Calculated properties

According to DFT (r2SCAN), the neutral V_Ta defect in tetragonal Mo2W5Ta (space group I4/mmm) (32-site supercell) has an average nearest-neighbor outward relaxation at the defect site of -0.048 Å and a maximum host-atom displacement Δr_max of 0.048 Å.